Crystal; Space group; System; Method; Remark; Result
HfO₂; P2₁/c; monoclinic baddeleyite, a < b < c, β = 100°, under uniaxial compressive stress along [100]; DFT (r2SCAN); -; "compressive Cauchy stress at a compressive strain of 12% 17.6 GPa; compressive Cauchy stress at a compressive strain of 14% 17.0 GPa"
surface reaction CH₃NH₂_ads → CH₃NH_ads + H_ads on CoAl(110), Al/Co termination; -; -; RPBE//rev-vdW-DF2; -; "barrier height from the adsorbed reactant to the transition state 1.07 eV; saddle-point energy with respect to the gaseous reactant 0.58 eV"
H-adsorbed β-Ga₂O₃(010) (rearranged, initially bare, 14.6 atoms/nm²); -; reaction 1/2 H2(g) → H(surface), in-plane supercell area: 1.37 nm2; r2SCAN+rVV10; "not checked against measurements; a rebuilt layer, which a real surface needn't reach"; "mean energy of reaction for building up this coverage from zero -0.42 eV; mean reaction energy between 10.2 nm⁻² and this coverage -0.04 eV"
amorphous InGaZnO₄ slab with 3.4 H adatoms per nm² on its originally bare surface; -; removal of one surface atom as H2O(g), in-plane supercell area: 1.16 nm2; rev-vdW-DF2//r2SCAN+rVV10; "not checked against measurements; a rebuilt layer, which a real surface needn't reach; an upper bound; one patch of a glass that a learned potential made"; E_removal (easiest site found, any ligands from the surface) 2.06 eV
Ru; Fm3̄m; Sn substituting for Ru at an intrinsic stacking fault (ISF) on (111); PBEsol on rescaled r2SCAN geometries (VASP); "not checked against measurements; the reference site may not be converged"; "ΔE_seg (site adjacent to the fault plane, nearest position, negative = segregation favored) 0.752 eV; minimum segregation energy among sites near the fault, negative if attractive -0.075 eV"
bare Co(0001); -; "Si atom (in H5NSi3; bonded to H and N, and to 3 Co of the surface) of reacted trisilylamine (split into H8NSi3 (on Co) and H (on Co)), coverage 1.19 per nm²"; RPBE ΔSCF on r2SCAN+rVV10 geometries; "not checked against measurements; other products may be lower"; ΔEB(Si 2p3/2) relative to Si bound to 3 H and N in gaseous SiH₃(NSi₂H₆), after adding the work function Φ of the adsorbate-free surface -1.90 eV
OH-terminated α-cristobalite SiO₂(101) bearing 4.9 single Si–OH groups per square nanometer; -; "Hf atom (in Br3Hf; bonded to 3 Br, and to 2 O of the surface) of the adsorbed product of the step O-H* + HfBr4 → O-HfBr3* + HBr, coverage 0.61 × 10¹⁴ cm⁻²"; HSE06 ΔSCF on r2SCAN+rVV10 geometries; "not checked against measurements; the product may have lower forms; less sure for a transition metal in a compound"; Hf 4f7/2 XPS peak shift in binding energy, referenced to Hf with 4 bonded Br neighbours in HfBr₄ vapour -0.76 eV
O vacancy holding two H in amorphous In-Zn oxide (In:Zn = 1:5); -; averaged over sites; DD-PBE0 + transition-state theory with r2SCAN prefactors; "a learned potential made the glass; not checked against measurements; in r2SCAN it would probably ionise first at some sites"; "log10 of the hop rate (s⁻¹) for the lowest-barrier H jump between metal atoms, charge state 0, 100 °C 1.7; log10 of the hop rate (s⁻¹) for the lowest-barrier H jump between metal atoms, charge state 0, 250 °C 5.2; log10 of the hop rate (s⁻¹) for the lowest-barrier H jump between metal atoms, charge state 0, 400 °C 7.1"
N + Re system (two neutral atoms in free space); -; zero of energy at infinitely separated atoms, lowest electronic state obtained; scalar-relativistic r2SCAN; "not checked against measurements; lacks spin-orbit coupling, which matters here"; "pair interaction energy at an interatomic distance of 1.4 Å -2.897 eV; pair interaction energy at an interatomic distance of 1.5 Å -4.829 eV"
gas-phase ion-pair formation e⁻ + AlMe2(Me-amd) → AlMe(Me-amd)⁺ + CH3⁻ + e⁻; -; Me-amd: N,N'-dimethylacetamidinato; ωB97M-V//ωB97X-D3(BJ); not checked against measurements; thermochemical threshold at 0 K 8.47 eV
SiMe3Cl adsorbed on bare RuO2(110); -; coverage 0.85 per nm², intact; r2SCAN+rVV10; "the slab's magnetism is unchecked; the slab's magnetism is probably much exaggerated; at best metastable, as a reacted form is lower in r2SCAN+rVV10"; "length of the shortest adsorbate-to-surface Cl-Ru bond 2.54 Å; largest change in Si-Cl bond length on adsorption 0.054 Å; largest change in C-H bond length on adsorption 0.013 Å; largest change in Si-C bond length on adsorption -0.013 Å"
Si(110):H (1 H per top Si); -; etch step (*Si)(*SiH)2SiH + HBr(g) → (*Si)(*SiH)2SiBr + H2(g) (HBr replacing H), lateral cell size: 1.25 nm²; HSE06-D3(BJ)//r2SCAN+rVV10 with a ωB97M-V cluster correction; "not checked against measurements; includes a rearrangement after desorption"; desorption energy E_des of the volatile product -0.72 eV
wurtzite ZnO; P6₃mc; Al-for-Zn substitution complexed with a Na-for-Zn substitution (AlZn–NaZn), charge 0, atom: Na with 4 O at 2.16 to 2.23 Å, part of the defect; DFT (r2SCAN); -; ground-state Bader charge of Na 0.84 e
rearranged form of bare β-Si3N4(0001), after replacing 2 N by 3 O at 5.3 places per nm²; -; in-plane supercell area: 1.50 nm2; r2SCAN+rVV10; "a rebuilt layer, which a real surface needn't reach; from a provisional projection; the slab may be too thin"; "pre-modification mean ICOHP of the back bonds to N that survive, at surface Si that becomes bonded to 1 added O -7.98 eV; ⟨ICOHP⟩ of intact Si–N backbonds, after modification, surface Si with 1 added O -8.22 eV"
sapphire (Al₂O₃); -; C interstitial defect (Cᵢ), defect charge +4, concentration 1e20 cm⁻³, carrier-phonon scattering not included; r2SCAN + T-matrix and Boltzmann transport; "this method missed its lab check on dopants that give free carriers; the defect's scattering is probably a little low"; "average phonon-defect scattering rate at 2 THz 1.4 ns⁻¹; average phonon-defect scattering rate at 3 THz 6.6 ns⁻¹; average phonon-defect scattering rate at 4 THz 25 ns⁻¹; average phonon-defect scattering rate at 6 THz 260 ns⁻¹; average phonon-defect scattering rate at 8 THz 290 ns⁻¹; average phonon-defect scattering rate at 12 THz 300 ns⁻¹"
polar orthorhombic Hf₀.₅Zr₀.₅O₂ (space group Pca2_1) with 6.25% of the cations replaced by Y and 6.25% by Ta; -; (001)-oriented film at 0% biaxial strain, single Hf₁₄Zr₁₄Y₂Ta₂O₆₄ special quasirandom structure; DFT (r2SCAN); not checked against measurements; "lattice parameter a 5.273 Å; unit-cell dimension along the b axis 5.061 Å; unit-cell parameter c 5.089 Å"
stack of two identically oriented MoS₂ monolayers with an interlayer registry halfway between AbA BcB and AbA CaC; -; out-of-plane pressure of 1 GPa, stacking labeled bottom to top, anions in uppercase; optB86b-vdW; "not checked against measurements; sensitive to the choice of valence shells"; "enthalpy relative to AbA BcB stacking 21.52 meV per unit cell; interlayer distance between facing atomic planes 3.034 Å"
epitaxial Cu film lattice-matched in plane to bare Ta-terminated θ-TaN(0001); -; -; r2SCAN+rVV10; -; pseudomorphic strain of the layer relative to its own face-centred cubic (111) plane (positive when stretched) 16.4 %
clean (110) surface of NiAl; -; "F atom (bonded to 2 Al of the surface; one of 2 alike) of reacted XeF2 (split into Xe (with no bond to the surface) and 2 × F (on Al)), coverage 1.08 × 10¹⁴ cm⁻²"; RPBE ΔSCF on r2SCAN+rVV10 geometries; "its lab check passed, but had no case like this; other products may be lower"; F 1s XPS peak position on a Fermi-referenced binding-energy scale calibrated with one measured line 684.88 eV
TaC; Fm-3m; randomly placed Si atoms on Ta sites, 5.8 per 100 lattice sites, or 12% of the Ta sites; DFT-PBEsol; -; g(EF), electronic density of states per atom at the Fermi level 0.28 states/(eV atom)
aqueous cleavage of the Si-O bond of Si(CH3)-O at a corner of the cage Si4O6, whose other corners bear H (a cluster model of a low-k organosilicate) by water (helped by H3PO4); -; 3 additional explicit water molecules, 1 M etchant, direct pathway without adduct formation; ωB97M-V/C-PCM//B3LYP-D4; "this method missed its lab check; the change with temperature is unreliable"; "lg(k/s⁻¹) per bond from Eyring theory at 80 °C and c(etchant) = 1 mol/L -0.4; lg(k/s⁻¹) per bond from Eyring theory at 160 °C and c(etchant) = 1 mol/L 0.1"
O vacancy in amorphous In–Ga–O with a cation ratio In:Ga of 1:2; -; number of atoms: 180, sample index: 6, Fermi level: CBM, reference: ½O₂; HSE06 (relaxed in HSE06); "a learned potential made the glass; not checked against measurements; corrected for the glass's own relaxation"; formation energy of the most stable site plus percolation barrier for migration, charge +2 4.22 eV
gas-phase reaction ZnF2 + H2S → ZnF(SH) + HF; -; -; transition-state theory on r2SCAN-D4//PBE0-D3(BJ); "not checked against measurements; the reactants first form a complex; the barrier from the reactants' complex may be much higher"; "log10 of the pseudo-first-order rate constant in s⁻¹ at 100 Pa of co-reactant and 200 °C 6.6; log10 of the pseudo-first-order rate constant in s⁻¹ at 100 Pa of co-reactant and 300 °C 6.1; log10 of the pseudo-first-order rate constant in s⁻¹ at 100 Pa of co-reactant and 400 °C 5.8"
single adsorbed W atom on W(110) surface-alloyed with Ge to 25% of the top layer; -; -; r2SCAN+rVV10; "this method missed its lab check on metal adatoms; the added element's arrangement is assumed"; E_ads (vs. isolated atom, negative = bound) -5.925 eV
Ge (Fd-3m) with In on 1.56% of the Ge sites (6.8×10²⁰ cm⁻³); -; periodic array of neutral dopants, at the undoped r2SCAN lattice, no spin-orbit coupling, conduction band edge taken at L; DFT (r2SCAN); "the same calculation in HSE06 missed its lab check; the band edge that is followed isn't the host's outermost in this method"; theoretical doping-induced band gap change between the host-like band edges -0.070 eV
elementary step NH₃* + I* → NH₂* + HI* on β-Mo₂N(001) with mixed Mo/N termination; -; -; harmonic transition-state theory on optB88-vdW//rev-vdW-DF2; the same calculation in rev-vdW-DF2 missed its lab check on barriers; log10(k_rev/s⁻¹) at 300 °C, per site at unit coverages 10.7
Al₃Sc; Pm3̄m; glide on (111) with slip vector 1/2[11̄0], cut at d = 2.43 Å, normal strain ε⊥ = +3% (tension positive), with the work term of the constant normal stress included; LDA on r2SCAN geometries; not checked against measurements; unstable stacking fault energy γ_usf with in-plane relaxation also allowed 604 mJ/m²
MoBr4 adsorbed on Mo(110) precovered with 5.3 I per nm²; -; 1.12 nm² cell; rev-vdW-DF2; "this method missed its lab check on clean surfaces; the layer rearranges into a higher form than its reference, and a lower one may exist"; ΔE_ads (negative for stable adsorption) -3.20 eV
surface reaction MoF₂* + H* → MoF* + HF* on the Si-terminated (112) surface of tetragonal MoSi₂; -; -; optB88-vdW//rev-vdW-DF2; "the same calculation in rev-vdW-DF2 missed its lab check; the surface itself rearranges"; activation barrier with respect to the separately adsorbed reactants 0.76 eV
HfO₂ with the monoclinic P21/c structure and dual cation substitution by Y (6.25%) and Ta (6.25%); -; fully relaxed, single Hf₂₈Y₂Ta₂O₆₄ SQS; DFT (LDA); not checked against measurements; theoretical Eg (counting any defect levels) 3.59 eV
adsorbed CH₃C(CH₃)NH species on the N-terminated (101̄1) facet of ε-phase TaN; -; -; optB88-vdW//rev-vdW-DF2; the same calculation in rev-vdW-DF2 missed its lab check on binding energies; "ΔG_ads (harmonic approximation, 200 °C, 10 Pa) -1.59 eV; ΔG_ads (harmonic approximation, 300 °C, 10 Pa) -1.30 eV; ΔG_ads (harmonic approximation, 400 °C, 10 Pa) -1.01 eV"
W + Hg system (two neutral atoms in free space); -; for the lowest-energy unrestricted determinant found; scalar-relativistic CCSD(T); unlike r2SCAN's; difference between the numbers of majority- and minority-spin electrons at 2 Å 4